When a Ge atom (in GeH3; bonded to 3 H, and to 3 Co of the surface) of the adsorbed product of the step GeH4 → GeH3* + H* on adsorbate-free Co (0001) facet (θ = 1.19 nm⁻²) is calculated with PBEsol ΔSCF on r²SCAN+rVV10 geometries (remark: not checked against measurements; a 3p hole stands in for the 3d one; the product may have lower forms), the core-level Ge 3d5/2 binding-energy shift (relative to Ge bonded to 4 H in gaseous GeH4, after adding the adsorbate-free surface's work function) is -2.53 eV.